Calculated properties

formula; symmetry; functional; result
monoclinic K3La2InS6; C2/m; r2SCAN+rVV10; CBM effective mass 0.82 m0
orthorhombic Mg2Cu2Zn; Immm; DFT (r2SCAN); "distance between nearest copper atoms 2.41 Å; closest Cu–Zn contact distance 2.42 Å; closest Mg–Cu contact distance 2.71 Å"